DFT results

Q: What does DFT (LDA) give for Bi2Ni2LaMg in P-3m1?
A: The density of states within about 0.2 eV of the Fermi energy is 0.560 states/eV per atom.

Q: What does DFT (PBEsol) give for AlZrSc2N in P4/mmm?
A: The density of states within about 0.2 eV of the Fermi energy is 0.492 states/eV per atom, the shear modulus (VRH average) is 91.65 GPa, the Hill-averaged Young's modulus is 222.6 GPa, the elastic stiffness coefficient c11 is 254.7 GPa, the elastic stiffness coefficient c12 is 55.72 GPa and the elastic stiffness coefficient c13 is 65.66 GPa.

Q: What does DFT (r2SCAN) give for Mo2W5 in R-3m (on the lattice of Ti2W5)?
A: The density of states within about 0.2 eV of the Fermi energy is 0.445 states/eV per atom.

Q: What does DFT (r2SCAN) give for GaZr3 in Pmmn?
A: The density of states within about 0.2 eV of the Fermi energy is 0.838 states/eV per atom.